Formula  Symmetry  Case  Theory  Remark  Result  experimental value
orthorhombic Rh4 Sc1 Sn7  Imma, no. 74  intermediate pair configuration  SevenNet-0 (machine-learned potential)  -  E(pair) − E(isolated defects) 0.164 eV  -
tetragonal Co2 Fe1 W1  P4/mmm, no. 123  Au dopant on a Fe site, 1 out of 8  LDA  doubtful: it includes the strain energy of another functional's geometry  energy of substitution 1.56 eV  -
Ge1 Ni2 V1  -  slab cut parallel to the (010) plane, thickness t ≈ 8 Å (ordered-cell indices), Pd substitution at the outermost Ni sites  HSE06  -  calculated Eg 0.00 eV  -
Sr3Cu2Fe2As4  P-3m1  La substituting for Sr (next to 6 As and 6 Cu), 1 in 9  HSE06  -  density of states within about 0.4 eV of the Fermi energy 0.138 states/eV per atom; spin polarization near the Fermi level -60.85 %; net μ_spin per cell 22.95 μB; maximum spin magnetic moment on a single atom 3.530 μB  -
β-Nb2C  P-31m  Sc substituting for Nb, 1 in 18  PBEsol  -  density of states within about 0.4 eV of the Fermi energy 0.548 states/eV per atom  -
monoclinic Al2 Ga1 Te3  C2/m, no. 12  -  r²SCAN+rVV10  -  electron band mass 0.36 m₀  -
stibnite Sb2S3  Pnma, no. 62  -  GW (G0W0@r²SCAN)  -  calculated width of the largest electronic gap close to EF 1.745 eV; calculated ε(lowest unoccupied) − ε(highest occupied) 1.745 eV  band gap = 1.72 eV (stibnite)
Co3 Fe1 Sc4  -  slab cut parallel to the (100) plane, t_film ≈ 9 Å, surface ∥ parent {110}_cubic, outermost Co → Ir  HSE06  -  magnetic moment 0.29 μB/atom  -
BaWO4  P21/m  -  PET-OMAD-S (machine-learned potential)  -  V/N 14.6 Å³/atom  -
orthorhombic ordered MgTe0.5S0.5  Cmmm, no. 65  -  PBEsol  -  ΔEf -1.07 eV atom⁻¹  -
rhombohedral Ag1 Mg4 Pd1 Pt2  R-3m, no. 166  neutral Pd vacancy, 32-site supercell, all Δμ = 0 relative to the elemental phases  HSE06  doubtful: it includes the strain energy of another functional's geometry  E_form 1.47 eV  -
trigonal Cu2 Mg1 Si2 Sr1  P-3m1, no. 164  Ag dopant on a Mg site, 1 out of 4  HSE06  -  density of states within about 0.4 eV of the Fermi energy 0.342 states/eV per atom  -